Computed values

Within PW91, a (0001)-oriented surface of C40 vanadium disilicide (space group P6_422, No. 181) (6.4 Å thick) (remark: doubtful: it includes the strain energy of another functional's geometry) is found to have a surface formation energy of 2.1 J/m^2.
A (100)-oriented surface of NbTaN2 (space group Imm2, No. 44) (5.8 Å thick) was studied in SevenNet-0 (machine-learned potential), where its surface formation energy equals 2.3 J/m^2.